| Formula | Method | Height of the lowest X or L valley [eV] |
|---|---|---|
| GaSb at +1.5% strain | HSE with spin-orbit coupling, exact exchange interpolated by composition | 0.256 |